Within HSE06, Be on Ga's site next to In on Ga's site in zinc-blende GaAs (space group F-43m) (remark: shallow levels aren't counted) is found to have an only stable charge of -1 e.
A pair made of substitutional S and substitutional Sb in germanium was studied in HSE06 (remark: shallow levels aren't counted), where its only stable charge equals 1 e.
H at an interstitial site in beta-gallium oxide (space group C2/m, #12) was studied in HSE06 (remark: shallow levels aren't counted), where its only stable charge equals 1 e.
As on Si's site next to Ge on Si's site in 4H-SiC (space group P63mc) was studied in HSE06 (remark: shallow levels aren't counted), where its only stable charge equals 1 e.
Within HSE06, a pair made of S at the P position and Se at the P position in indium phosphide (remark: shallow levels aren't counted) is found to have an only stable charge of 2 e.
Within HSE06, a pair made of C at the Si position and O at an interstitial site in zinc-blende Si$_{0.5}$Ge$_{0.5}$ (ordered alloy) (remark: C_Si–O_i(0) can rearrange into a lower defect; shallow levels aren't counted) is found to have an only stable charge of 0 e.
A pair made of Al at the Ga position and Mg at the Zn position in monoclinic IGZO (space group P2/m, #10) (ordered alloy) was studied in HSE06 (remark: shallow levels aren't counted), where its only stable charge equals 0 e.
A pair made of Be at the Ga position and Si at the Sb position in gallium antimonide was studied in HSE06 (remark: shallow levels aren't counted), where its only stable charge equals -2 e.
Within HSE06, Te at the As position in CuAu-I ordered In$_{0.5}$Ga$_{0.5}$As (space group P-4m2, #115) (ordered alloy) (remark: shallow levels aren't counted) is found to have an only stable charge of 1 e.
A pair made of Cl at the Se position and P at the Se position in 2H-tungsten diselenide was studied in HSE06 (remark: shallow levels aren't counted), where its only stable charge equals 0 e.
Within HSE06, H at an interstitial site in romarchite (tin monoxide) (remark: shallow levels aren't counted) is found to have an only stable charge of 1 e.
Within HSE06, Sc at the Al position in aluminum nitride (remark: shallow levels aren't counted) is found to have an only stable charge of 0 e.